Calculated properties

When rubidium on the cesium site in tetragonal Br<sub>2</sub>Cl<sub>4</sub>Cs<sub>2</sub>Mo in I4/mmm, tetragonal (substituted fraction x = 1/8) is calculated with r2SCANh, the calculated energy gap between occupied and unoccupied states is 1.106 eV, the M<sub>tot</sub> per cell is 8 Bohr magnetons and the highest spin magnetic moment among all atomic sites is 1.525 Bohr magnetons.
When La substituting for Sr (9-fold site) in SrGe2 in Pnma (1 in 8) is calculated with TM, the calculated energy gap between occupied and unoccupied states is 0.000 eV.
We ran HSE06 on a neutral missing arsenic atom in rhombohedral AsB<sub>4</sub>P<sub>2</sub>Sb in R3m, rhombohedral (72-atom host supercell) and found that its calculated energy gap between occupied and unoccupied states is 0.000 eV, its M<sub>tot</sub> per cell is 1 Bohr magnetons and its highest spin magnetic moment among all atomic sites is 0.162 Bohr magnetons.
We ran HISS on iodine on the selenium site in a sheet of Se<sub>2</sub>V (12.5% I-doped) and found that its calculated energy gap between occupied and unoccupied states is 1.213 eV, its M<sub>tot</sub> per cell is 5 Bohr magnetons and its highest spin magnetic moment among all atomic sites is 1.793 Bohr magnetons.
When the neutral oxygen interstitial in monoclinic As<sub>2</sub>Ta in C2/m, monoclinic (36-atom host supercell) is calculated with BEEF-vdW, the calculated energy gap between occupied and unoccupied states is 0.000 eV.
We ran PBEsol on molybdenum on the niobium site (next to 2 As and 4 P) in triclinic AsNbPTa in P1, triclinic (substituted fraction x = 1/12) and found that its calculated energy gap between occupied and unoccupied states is 0.000 eV.
We ran PBEsol on Ge substituting for As (site 1 of 3) in In2Ga3As3Sb2 in Cm (1 in 9) and found that its calculated energy gap between occupied and unoccupied states is 0.000 eV.
We ran HSE06 on Er substituting for Bi in rhombohedral BiAlO3 in R3c (1 in 8) and found that its calculated energy gap between occupied and unoccupied states is 4.200 eV, its M<sub>tot</sub> per cell is 3 Bohr magnetons and its highest spin magnetic moment among all atomic sites is 2.975 Bohr magnetons.